DFT results

| Formula | Space group | Functional | High-frequency dielectric constant | Refraction index | Optical anisotropy Δn | Reflectance R (hν < E_g) | Electronic polarisability [Å³ per formula unit] |
|---|---|---|---|---|---|---|---|
| BiTa₇O₁₉ | P6₃22 | hybrid DFT (HSE06) | 5.02 | 2.24 | 0.039 | 0.146 | 46.3 |
| CaC₂O₂N₂ (calcium cyanate) | R3c | hybrid DFT (HSE06) | 3.04 | 1.74 | 0.292 | 0.073 | 7.42 |
| Sm₂OSeF₂ | P6₃/m | hybrid DFT (HSE06) | 4.29 | 2.07 | 0.167 | 0.122 | 12.8 |
| SrCr2F6 | C2/m | hybrid DFT (HSE06) | 2.16 | 1.47 | 0.038 | 0.036 | 9.19 |